First-principles data

crystal	system	functional	remark	core-level Zn 2p binding-energy shift (relative to its element's mean in the defect-free film) [eV]
InGaZnO4 (amorphous, low density, 5.24 g/cm³)	Zn atom (neighbours O at 1.88, 1.92, 1.96 and 2.37 Å; nearest metal Ga at 2.90 Å), defect-free, quenched sample 7	r2SCAN ΔSCF	not checked against measurements; a learned potential made the glass	0.67